DFT results

Calculations on Pb$_3$Cd$_2$S$_5$ in I4/mmm ((100) biaxial strain, ε = +0.75%) with LDA yield a computed energy band gap of 0.32 eV.